Computed values

Bi2FeGaO6 in P1 (temperature: 300) was studied in hybrid DFT (HSE06) (remark: without scattering by spins), where its largest principal value of the lattice thermal conductivity tensor at 300 K (HSE06, phonon BTE) equals 3.47 W/(m·K), its HSE06-BTE average κ_lat at 300 K with no isotope scattering equals 2.51 W/(m·K), its a-axis lattice thermal conductivity at 300 K (BTE, HSE06) equals 2.47 W/(m·K), its phononic thermal conductivity κph parallel to the crystallographic b axis at 300 K from the BTE at the HSE06 level equals 2.29 W/(m·K) and its component of the lattice thermal conductivity tensor along c at 300 K (DFT-HSE06, BTE) equals 2.25 W/(m·K).
Within hybrid DFT (HSE06), Ag2ZnSnS4 in I-4 is found to have a largest principal value of the lattice thermal conductivity tensor at 300 K (HSE06, phonon BTE) of 1.46 W/(m·K) and an increase in lattice thermal conductivity on isotopic purification at 300 K (HSE06) of 0.47 %.
half-Heusler LiAlSi was studied in hybrid DFT (HSE06), where its largest principal value of the lattice thermal conductivity tensor at 300 K (HSE06, phonon BTE) equals 19.84 W/(m·K).
Within hybrid DFT (HSE06), AgZn2GaSe4 in I-42m is found to have a largest principal value of the lattice thermal conductivity tensor at 300 K (HSE06, phonon BTE) of 3.67 W/(m·K).
MgNi2F6 in P42/mnm (temperature: 300) was studied in hybrid DFT (HSE06) (remark: without scattering by spins), where its largest principal value of the lattice thermal conductivity tensor at 300 K (HSE06, phonon BTE) equals 15.61 W/(m·K), its HSE06-BTE average κ_lat at 300 K with no isotope scattering equals 13.05 W/(m·K), its a-axis lattice thermal conductivity at 300 K (BTE, HSE06) equals 11.47 W/(m·K), its phononic thermal conductivity κph parallel to the crystallographic b axis at 300 K from the BTE at the HSE06 level equals 11.47 W/(m·K) and its component of the lattice thermal conductivity tensor along c at 300 K (DFT-HSE06, BTE) equals 15.61 W/(m·K).
Within hybrid DFT (HSE06), LiAgO in I4/mmm (temperature: 300) is found to have a largest principal value of the lattice thermal conductivity tensor at 300 K (HSE06, phonon BTE) of 5.25 W/(m·K), a HSE06-BTE average κ_lat at 300 K with no isotope scattering of 4.48 W/(m·K), a fractional four-phonon scattering rate Γ4/Γ_tot of heat-carrying phonons at 300 K from the HSE06 Boltzmann transport equation (BTE) of 18.1 %, a phonon mean-free-path at a normalised accumulated thermal conductivity of 0.5 at 300 K (Peierls–Boltzmann equation, HSE06) of 38.4 nm, an a-axis lattice thermal conductivity at 300 K (BTE, HSE06) of 4.05 W/(m·K) and a phononic thermal conductivity κph parallel to the crystallographic b axis at 300 K from the BTE at the HSE06 level of 4.05 W/(m·K).
Within hybrid DFT (HSE06), MgZn2Se3 in Cc is found to have a largest principal value of the lattice thermal conductivity tensor at 300 K (HSE06, phonon BTE) of 12.23 W/(m·K).
Sb2Te2S in R-3m (temperature: 300) was studied in HSE06+D3, where its largest principal value of the lattice thermal conductivity tensor at 300 K (HSE06, phonon BTE) equals 2.53 W/(m·K), its HSE06-BTE average κ_lat at 300 K with no isotope scattering equals 2.07 W/(m·K), its fractional four-phonon scattering rate Γ4/Γ_tot of heat-carrying phonons at 300 K from the HSE06 Boltzmann transport equation (BTE) equals 12.0 %, its phonon mean-free-path at a normalised accumulated thermal conductivity of 0.5 at 300 K (Peierls–Boltzmann equation, HSE06) equals 8.3 nm, its a-axis lattice thermal conductivity at 300 K (BTE, HSE06) equals 2.53 W/(m·K) and its phononic thermal conductivity κph parallel to the crystallographic b axis at 300 K from the BTE at the HSE06 level equals 2.53 W/(m·K).
Within hybrid DFT (HSE06), Mn3(AsO4)2 in I-4 (temperature: 300) (remark: without scattering by spins) is found to have a largest principal value of the lattice thermal conductivity tensor at 300 K (HSE06, phonon BTE) of 1.64 W/(m·K), a HSE06-BTE average κ_lat at 300 K with no isotope scattering of 1.42 W/(m·K), an a-axis lattice thermal conductivity at 300 K (BTE, HSE06) of 1.64 W/(m·K), a phononic thermal conductivity κph parallel to the crystallographic b axis at 300 K from the BTE at the HSE06 level of 1.64 W/(m·K) and a component of the lattice thermal conductivity tensor along c at 300 K (DFT-HSE06, BTE) of 0.97 W/(m·K).
α-Zn2V2O7 was studied in hybrid DFT (HSE06), where its largest principal value of the lattice thermal conductivity tensor at 300 K (HSE06, phonon BTE) equals 3.31 W/(m·K).
double perovskite Sr2ScSbO6 in P21/c (temperature: 300) was studied in hybrid DFT (HSE06), where its largest principal value of the lattice thermal conductivity tensor at 300 K (HSE06, phonon BTE) equals 3.81 W/(m·K), its HSE06-BTE average κ_lat at 300 K with no isotope scattering equals 3.64 W/(m·K), its fractional four-phonon scattering rate Γ4/Γ_tot of heat-carrying phonons at 300 K from the HSE06 Boltzmann transport equation (BTE) equals 12.4 %, its phonon mean-free-path at a normalised accumulated thermal conductivity of 0.5 at 300 K (Peierls–Boltzmann equation, HSE06) equals 24.2 nm, its a-axis lattice thermal conductivity at 300 K (BTE, HSE06) equals 3.55 W/(m·K) and its phononic thermal conductivity κph parallel to the crystallographic b axis at 300 K from the BTE at the HSE06 level equals 3.81 W/(m·K).
Gd3ZnAlS7 in P63 (temperature: 300) was studied in hybrid DFT (HSE06) (remark: without scattering by spins), where its largest principal value of the lattice thermal conductivity tensor at 300 K (HSE06, phonon BTE) equals 1.19 W/(m·K), its HSE06-BTE average κ_lat at 300 K with no isotope scattering equals 0.87 W/(m·K), its a-axis lattice thermal conductivity at 300 K (BTE, HSE06) equals 0.69 W/(m·K), its phononic thermal conductivity κph parallel to the crystallographic b axis at 300 K from the BTE at the HSE06 level equals 0.69 W/(m·K) and its component of the lattice thermal conductivity tensor along c at 300 K (DFT-HSE06, BTE) equals 1.19 W/(m·K).
ordered Mg0.5Hg0.5Te in R3m (temperature: 300) was studied in hybrid DFT (HSE06), where its largest principal value of the lattice thermal conductivity tensor at 300 K (HSE06, phonon BTE) equals 2.77 W/(m·K), its HSE06-BTE average κ_lat at 300 K with no isotope scattering equals 2.55 W/(m·K), its fractional four-phonon scattering rate Γ4/Γ_tot of heat-carrying phonons at 300 K from the HSE06 Boltzmann transport equation (BTE) equals 28.1 %, its phonon mean-free-path at a normalised accumulated thermal conductivity of 0.5 at 300 K (Peierls–Boltzmann equation, HSE06) equals 51.8 nm, its a-axis lattice thermal conductivity at 300 K (BTE, HSE06) equals 2.77 W/(m·K) and its phononic thermal conductivity κph parallel to the crystallographic b axis at 300 K from the BTE at the HSE06 level equals 2.77 W/(m·K).
Within hybrid DFT (HSE06), Zn2NiSeO6 in R3 (temperature: 300) (remark: without scattering by spins) is found to have a largest principal value of the lattice thermal conductivity tensor at 300 K (HSE06, phonon BTE) of 5.52 W/(m·K), a HSE06-BTE average κ_lat at 300 K with no isotope scattering of 4.92 W/(m·K), an a-axis lattice thermal conductivity at 300 K (BTE, HSE06) of 5.52 W/(m·K), a phononic thermal conductivity κph parallel to the crystallographic b axis at 300 K from the BTE at the HSE06 level of 5.52 W/(m·K) and a component of the lattice thermal conductivity tensor along c at 300 K (DFT-HSE06, BTE) of 3.57 W/(m·K).
Within hybrid DFT (HSE06), Cu2ZnSiTe2S2 in Fmm2 (temperature: 300) is found to have a largest principal value of the lattice thermal conductivity tensor at 300 K (HSE06, phonon BTE) of 5.08 W/(m·K), a HSE06-BTE average κ_lat at 300 K with no isotope scattering of 4.33 W/(m·K), a fractional four-phonon scattering rate Γ4/Γ_tot of heat-carrying phonons at 300 K from the HSE06 Boltzmann transport equation (BTE) of 15.1 %, a phonon mean-free-path at a normalised accumulated thermal conductivity of 0.5 at 300 K (Peierls–Boltzmann equation, HSE06) of 90.6 nm, an a-axis lattice thermal conductivity at 300 K (BTE, HSE06) of 3.99 W/(m·K) and a phononic thermal conductivity κph parallel to the crystallographic b axis at 300 K from the BTE at the HSE06 level of 5.08 W/(m·K).
CaMg2Ga2N4 in P42/m (temperature: 300) was studied in hybrid DFT (HSE06), where its largest principal value of the lattice thermal conductivity tensor at 300 K (HSE06, phonon BTE) equals 9.90 W/(m·K), its HSE06-BTE average κ_lat at 300 K with no isotope scattering equals 5.86 W/(m·K), its fractional four-phonon scattering rate Γ4/Γ_tot of heat-carrying phonons at 300 K from the HSE06 Boltzmann transport equation (BTE) equals 14.3 %, its phonon mean-free-path at a normalised accumulated thermal conductivity of 0.5 at 300 K (Peierls–Boltzmann equation, HSE06) equals 9.2 nm, its a-axis lattice thermal conductivity at 300 K (BTE, HSE06) equals 3.69 W/(m·K) and its phononic thermal conductivity κph parallel to the crystallographic b axis at 300 K from the BTE at the HSE06 level equals 3.69 W/(m·K).
Within hybrid DFT (HSE06), Rb3AuPb4 in Pmmn is found to have a largest principal value of the lattice thermal conductivity tensor at 300 K (HSE06, phonon BTE) of 0.58 W/(m·K).
BaCuSiTe3 in Pc (temperature: 300) was studied in hybrid DFT (HSE06), where its largest principal value of the lattice thermal conductivity tensor at 300 K (HSE06, phonon BTE) equals 0.31 W/(m·K), its HSE06-BTE average κ_lat at 300 K with no isotope scattering equals 0.29 W/(m·K), its fractional four-phonon scattering rate Γ4/Γ_tot of heat-carrying phonons at 300 K from the HSE06 Boltzmann transport equation (BTE) equals 18.0 %, its phonon mean-free-path at a normalised accumulated thermal conductivity of 0.5 at 300 K (Peierls–Boltzmann equation, HSE06) equals 13.3 nm, its a-axis lattice thermal conductivity at 300 K (BTE, HSE06) equals 0.31 W/(m·K) and its phononic thermal conductivity κph parallel to the crystallographic b axis at 300 K from the BTE at the HSE06 level equals 0.28 W/(m·K).
CaMoN3 in C2/m was studied in hybrid DFT (HSE06), where its largest principal value of the lattice thermal conductivity tensor at 300 K (HSE06, phonon BTE) equals 9.60 W/(m·K).
CuNiMnO4 in P4322 (temperature: 300, grain: 20) was studied in hybrid DFT (HSE06) (remark: without scattering by spins), where its largest principal value of the lattice thermal conductivity tensor at 300 K (HSE06, phonon BTE) equals 4.30 W/(m·K), its HSE06-BTE average κ_lat at 300 K with no isotope scattering equals 3.36 W/(m·K), its a-axis lattice thermal conductivity at 300 K (BTE, HSE06) equals 2.84 W/(m·K), its phononic thermal conductivity κph parallel to the crystallographic b axis at 300 K from the BTE at the HSE06 level equals 2.84 W/(m·K) and its component of the lattice thermal conductivity tensor along c at 300 K (DFT-HSE06, BTE) equals 4.30 W/(m·K).
Within hybrid DFT (HSE06), orthorhombic BaGeO3 (temperature: 300) is found to have a largest principal value of the lattice thermal conductivity tensor at 300 K (HSE06, phonon BTE) of 1.56 W/(m·K), a HSE06-BTE average κ_lat at 300 K with no isotope scattering of 1.27 W/(m·K), a fractional four-phonon scattering rate Γ4/Γ_tot of heat-carrying phonons at 300 K from the HSE06 Boltzmann transport equation (BTE) of 15.9 %, a phonon mean-free-path at a normalised accumulated thermal conductivity of 0.5 at 300 K (Peierls–Boltzmann equation, HSE06) of 12.1 nm, an a-axis lattice thermal conductivity at 300 K (BTE, HSE06) of 1.56 W/(m·K) and a phononic thermal conductivity κph parallel to the crystallographic b axis at 300 K from the BTE at the HSE06 level of 1.22 W/(m·K).
ordered AgCd0.5Zn1.5InS4 in P1 was studied in hybrid DFT (HSE06), where its largest principal value of the lattice thermal conductivity tensor at 300 K (HSE06, phonon BTE) equals 4.28 W/(m·K).
Within hybrid DFT (HSE06), ceria (CeO2) (temperature: 300) is found to have a largest principal value of the lattice thermal conductivity tensor at 300 K (HSE06, phonon BTE) of 13.36 W/(m·K), a HSE06-BTE average κ_lat at 300 K with no isotope scattering of 13.38 W/(m·K), a fractional four-phonon scattering rate Γ4/Γ_tot of heat-carrying phonons at 300 K from the HSE06 Boltzmann transport equation (BTE) of 5.2 %, a phonon mean-free-path at a normalised accumulated thermal conductivity of 0.5 at 300 K (Peierls–Boltzmann equation, HSE06) of 7.3 nm, an a-axis lattice thermal conductivity at 300 K (BTE, HSE06) of 13.36 W/(m·K) and a phononic thermal conductivity κph parallel to the crystallographic b axis at 300 K from the BTE at the HSE06 level of 13.36 W/(m·K). In the lab, CeO2 (Fm-3m) shows a thermal conductivity of 11.5 W/(m K) (ceramic, 311 K, not fully dense, bulk density 6.20 g/cm3, high vacuum apparatus).
B1 YbTe was studied in hybrid DFT (HSE06), where its largest principal value of the lattice thermal conductivity tensor at 300 K (HSE06, phonon BTE) equals 6.97 W/(m·K).